Calculated properties

Crystal	Symmetry	System	Theory	Remark	Surface energy [J/m2]
BaLaAuS3	Cmcm	(011) surface	r2SCAN+rVV10	-	0.65
HfCuSiAs (111)	No. 129	-	DFT (r2SCAN)	-	1.52
KSbB<sub>2</sub>O<sub>6</sub> (11-2)	No. 9	-	DFT (r2SCAN)	-	0.90
A15 V3Ir	Pm-3n	(111) surface	DFT (r2SCAN)	-	3.43
Ag<sub>2</sub>Al<sub>2</sub>Te<sub>3</sub>S (001)	No. 5	-	r2SCAN+rVV10	-	0.48
Ba2H3I	P-3m1	(10-11) surface	DFT (r2SCAN)	may be polar	0.49
Sr<sub>2</sub>Bi (110)	No. 139	-	r2SCAN+rVV10	-	0.70
FeSi-type ruthenium monosilicide (221)	No. 198	-	DFT (r2SCAN)	may be polar	2.49
Ti<sub>6</sub>PdIn (110)	No. 200	-	DFT (r2SCAN)	-	1.94
Ta<sub>5</sub>Ga<sub>2</sub>C<sub>3</sub> (01-15)	No. 166	-	DFT (r2SCAN)	-	2.32
HfVGe (110)	No. 139	-	DFT (r2SCAN)	-	2.09
gamma′-Fe<sub>3</sub>NiN (111)	-	-	DFT (r2SCAN)	-	1.99
TaGe	P213	(210) surface	DFT (r2SCAN)	-	2.08
SnGe<sub>3</sub>Te<sub>4</sub> (110)	No. 221	-	r2SCAN+rVV10	-	0.41
Ni<sub>7</sub>AlAs<sub>2</sub> (114)	No. 139	treated as non-magnetic	DFT (r2SCAN)	-	1.64
V<sub>2</sub>RuB<sub>2</sub> (100)	No. 127	-	DFT (r2SCAN)	-	3.25
Cd<sub>2</sub>MnTe<sub>3</sub> (11-20)	No. 156	-	r2SCAN+rVV10	-	0.41
Rb<sub>3</sub>Mn<sub>2</sub>F<sub>7</sub> (001)	No. 139	-	r2SCAN+U	-	0.19
Cu<sub>2</sub>Al<sub>6</sub>O<sub>5</sub>(BO<sub>3</sub>)<sub>4</sub> (100)	No. 8	-	DFT (r2SCAN)	may be polar	1.15
Ca<sub>2</sub>NiIrO<sub>6</sub> (011)	No. 14	-	DFT (r2SCAN)	-	1.24
β-silicon triboride (110)	-	-	DFT (r2SCAN)	-	2.04
cubic calcium sulfoaluminate (110)	-	-	DFT (r2SCAN)	may be polar	1.40
GdCoAl4	Pmma	(012) surface	DFT (r2SCAN)	-	1.50
Ba3SrO4	Pm-3m	(210) surface	DFT (r2SCAN)	-	0.63